DFT results

Crystal, Symmetry, Theory, Result
PtHg, P4/mmm, DFT (PBE), "elastic stiffness coefficient c13 130.7 GPa; elastic stiffness coefficient c33 185.2 GPa; elastic stiffness coefficient c44 37.49 GPa; Hill-averaged Poisson ratio 0.395; vL (polycrystal) 3.261 km/s; speed of sound (shear waves, polycrystal) 1.361 km/s"
ReSSe, "R3m, no. 160", PBE+D3(BJ), elastic stiffness coefficient c13 38.75 GPa; elastic stiffness coefficient c33 65.12 GPa; elastic stiffness coefficient c44 18.90 GPa; Hill-averaged Poisson ratio 0.255
PbTiO2Se, P4mm, DFT (PBEsol), "elastic stiffness coefficient c13 74.11 GPa; elastic stiffness coefficient c33 104.0 GPa; elastic stiffness coefficient c44 21.83 GPa; Hill-averaged Poisson ratio 0.340; vL (polycrystal) 4.605 km/s; speed of sound (shear waves, polycrystal) 2.269 km/s"
gallium niobate, "I4̄m2, no. 119", DFT (PBEsol), "elastic stiffness coefficient c13 142.5 GPa; elastic stiffness coefficient c33 187.7 GPa; elastic stiffness coefficient c44 34.30 GPa; Hill-averaged Poisson ratio 0.377; vL (polycrystal) 6.874 km/s; speed of sound (shear waves, polycrystal) 3.051 km/s"
In₂TeSe, "R3m, no. 160", r2SCAN+D3(BJ), elastic stiffness coefficient c13 10.65 GPa; elastic stiffness coefficient c33 28.56 GPa; elastic stiffness coefficient c44 9.17 GPa; Hill-averaged Poisson ratio 0.255
SrMgS₂, "P4/mmm, no. 123", AM05, "elastic stiffness coefficient c13 24.05 GPa; elastic stiffness coefficient c33 129.1 GPa; elastic stiffness coefficient c44 30.80 GPa; Hill-averaged Poisson ratio 0.233; vL (polycrystal) 5.858 km/s; speed of sound (shear waves, polycrystal) 3.457 km/s"
WMoS2Se2, P-6m2, PBE+D3(BJ), elastic stiffness coefficient c13 11.66 GPa; elastic stiffness coefficient c33 65.05 GPa; elastic stiffness coefficient c44 21.75 GPa; Hill-averaged Poisson ratio 0.199
Ba₂MnHgS₄, "P4/mmm, no. 123", DFT (PBE), elastic stiffness coefficient c13 8.54 GPa; elastic stiffness coefficient c33 48.05 GPa; elastic stiffness coefficient c44 3.23 GPa; highest spin magnetic moment among all atomic sites 3.656 μB
YZnGaO₄, "R3m, no. 160", DFT (PBE), "elastic stiffness coefficient c13 117.6 GPa; elastic stiffness coefficient c33 210.6 GPa; elastic stiffness coefficient c44 64.26 GPa; Hill-averaged Poisson ratio 0.327; vL (polycrystal) 6.462 km/s; speed of sound (shear waves, polycrystal) 3.274 km/s"
InAuSb₂, "P4̄m2, no. 115", r2SCAN meta-GGA, "elastic stiffness coefficient c13 48.72 GPa; elastic stiffness coefficient c33 58.94 GPa; elastic stiffness coefficient c44 8.76 GPa; Hill-averaged Poisson ratio 0.427; vL (polycrystal) 2.970 km/s; speed of sound (shear waves, polycrystal) 1.062 km/s"
CdZnTe₂, "P3m1, no. 156", DFT (PBEsol), "elastic stiffness coefficient c13 28.31 GPa; elastic stiffness coefficient c33 86.81 GPa; elastic stiffness coefficient c44 14.63 GPa; Hill-averaged Poisson ratio 0.327; vL (polycrystal) 3.423 km/s; speed of sound (shear waves, polycrystal) 1.737 km/s"
BAlAsN, "P3m1, no. 156", DFT (PBEsol), "elastic stiffness coefficient c13 51.91 GPa; elastic stiffness coefficient c33 342.1 GPa; elastic stiffness coefficient c44 68.17 GPa; Hill-averaged Poisson ratio 0.227; vL (polycrystal) 8.239 km/s; speed of sound (shear waves, polycrystal) 4.897 km/s"